First-principles data

With r2SCAN+rVV10//rev-vdW-DF2, we obtain for SiF4 on Mo(321) (remark: the same calculation in rev-vdW-DF2 missed its lab check on binding energies) a harmonic free energy of adsorption at 10 Pa (200 °C) of 0.64 eV, a harmonic free energy of adsorption at 10 Pa (300 °C) of 0.85 eV and a harmonic free energy of adsorption at 10 Pa (400 °C) of 1.05 eV.

With scalar-relativistic MP2, we obtain for an isolated pair of neutral O and Si atoms (lowest electronic state found, relative to the separate atoms) (remark: not checked against measurements) an interaction energy (0.35 Å apart) of 786.8 eV, an interaction energy (0.4 Å apart) of 554.0 eV, an interaction energy (0.45 Å apart) of 400.9 eV, an interaction energy (0.5 Å apart) of 298.0 eV, an interaction energy (0.6 Å apart) of 177.6 eV and an interaction energy (0.7 Å apart) of 114.0 eV.